Computed values

Formula & System & Theory & Remark & Energy of the transition state less that on the clean surface, both relative to the gas [eV] \\
\hline
CH$_{3}$OH* → CH$_{3}$O* + H* step on the (10-15) facet of Ru precovered with 1.2 DMBD per nm² & 1.69 nm² cell, dmbd: 2,3-dimethylbutadiene & RPBE//rev-vdW-DF2 & the clean surface's cell may differ in width & 0.15 \\